DFT results

When tetragonal ordered Mg0.25Hg0.75S [I-42m, tetragonal] is calculated with HSE, the calculated least direct gap is 1.34 eV, the density is 6.24 g/cm³ and the energy above competing phases is 9 meV/atom. We ran r²SCAN on a neutral N vacancy in LaRu2AsN [Cmcm] and found that its change of the net moment by a vacancy is 0.00 μB. We ran r²SCAN on tetragonal Sr2CuVO3S [P4/nmm, tetragonal] and found that its density is 5.21 g/cm³, its energy above competing phases is 151 meV/atom, its cohesive energy is 5.32 eV/atom and its states at Fermi level is 0.30 per eV per atom. We ran r2SCAN+rVV10 on rhombohedral Bi5Al3Br12 [R-3c, rhombohedral] and found that its volume is 34 Å³/atom.